Computed values

With HSE06, we obtain for the point defect Ca_{Sr} in Sr2Pd4InAs3 [C222] (1 in every 6 substituted) a substitutional energy of 0.2 eV.
With rev-vdW-DF2, we obtain for CsPd2F5 [C2/c] a DOS near E_F (about ±0.4 eV) of 0.531 states/eV per atom.
With HSE06, we obtain for the point defect Ga_{i}^{0} in Ga2PSb [P1] (24 atoms per supercell, pure elements as reference) (remark: doubtful: it includes the strain energy of another functional's geometry) a formation enthalpy of 2.7 eV.
Calculations on the (100) surface of Mg2CdZn2Se5 [Imm2] (8.2 Å film) with HSE06 yield a CBM depth below vacuum of 3.5 eV.
Calculations on the point defect P_{As} (site 1 of 3) in SbAs3Te6 [P21/m] (1 in every 12 substituted) with evGW0@r2SCAN yield a theoretical widest DOS gap near the Fermi level E_F of 0.659 eV and a theoretical energy separation between the highest filled and lowest empty states of 0.659 eV.
Calculations on Cl substituting for S (next to 1 Pt and 2 Sn) in Sn2PtS6 [C2/m] (1 in 18) with rev-vdW-DF2 yield a substitutional energy of 0.1 eV.
With r2SCAN+SOC, we obtain for the (001) surface of VPtB [Cmcm] (5.8 Å film) a DOS near E_F (about ±0.2 eV) of 0.716 states/eV per atom.
Calculations on Y3ScAl4O12 [Pm] with HSE06+BSE yield a lowest direct exciton binding energy of 0.934 eV, an optical gap (lowest bright exciton) of 5.832 eV and a refractive index at 589 nm including excitonic effects of 2.034.
Calculations on Rh4Ni3PtGe4 [P-43m] with optB86b-vdW yield an average volume per atom of 15 Å³ per atom.
Calculations on Ba8CaSe3Te6 [P31m] with r2SCAN+D4 (remark: doubtful: it includes the strain energy of another functional's geometry) yield a formation enthalpy of -2.2 eV/atom.
Calculations on a (11-20) slab of YNi2CuGa4 [R-3m] (film thickness 10.1 Å) with LDA yield a DOS near E_F (about ±0.2 eV) of 0.457 states/eV per atom.
With HSE06, we obtain for a (100) slab of Hf2N2Se [Immm] (film thickness 3.6 Å) a CBM depth below vacuum of 3.3 eV.
With HSE06, we obtain for the point defect Mn_{Ti} in TiPdGe [P31m] (1 in every 9 substituted) (remark: doubtful: the cell isn't fully relaxed) a DOS near E_F (about ±0.4 eV) of 0.332 states/eV per atom, a spin polarization around the Fermi energy of 1.33 %, a total spin magnetic moment of the cell of 4.457 μ_B and a largest atomic spin magnetic moment of 4.433 μ_B.
Calculations on a film with its surfaces parallel to the (110) planes of Sr2Ir (thickness: approx. 8 Å) with HSE06 yield a theoretical bandgap of 0.0 eV.
Calculations on a (100) slab of SrAuP [I-4m2] (film thickness 6.4 Å) with r2SCAN+SOC yield an electron work function of 3.5 eV.
Calculations on a 2D sheet of WMoSSe3 [P21/m] (layer count 2) with r2SCAN+D3(BJ) yield a CBM depth below vacuum of 3.7 eV.
With r2SCAN+SOC, we obtain for the point defect V_{N}^{0} (site 2 of 4) in Zr8N7 [C2/m] (30-site supercell, μ_Zr at the Zr-rich limit) (remark: doubtful: it includes the strain energy of another functional's geometry) a formation enthalpy of -0.2 eV.
Calculations on a neutral Ge-on-Si antisite (next to 4 Ge) in SiGe [R3] (32-atom cell, Ge-rich) with r2SCAN yield a formation enthalpy of 0.4 eV.
With r2SCAN+D3(BJ), we obtain for Y2ScH3I6 [Cm] an average distance d_avg from Sc to the 3 nearest atoms of 2.166 angstrom and an average distance d_avg from Y to the 3 nearest atoms of 2.316 angstrom.
Calculations on the point defect O_{i}^{0} in Y6ZrO12 [R-3] (38 atoms per supercell, pure elements as reference) with MACE-MPA-0 (machine-learned potential) yield a formation enthalpy of 0.3 eV.
Calculations on the point defect V_{Br}^{0} in CuGaBr4 [I-4] (30 atoms per supercell, pure elements as reference) with PBEsol yield a formation enthalpy of 2.7 eV.
With rSCAN, we obtain for the point defect Al_{Ge} (4-fold site) in a sheet of Ge2Te3 (Al doping level: 25%) a DOS near E_F (about ±0.4 eV) of 0.433 states/eV per atom.
Calculations on SrCaAg3 [Cmcm] with PBEsol yield an incompressibility of 42 GPa.
With r2SCAN-L, we obtain for the point defect P_{C} (site 1 of 6) in Hf2Mo2C3Si [P3m1] (P doping level: 16.7%) a DOS near E_F (about ±0.4 eV) of 0.449 states/eV per atom.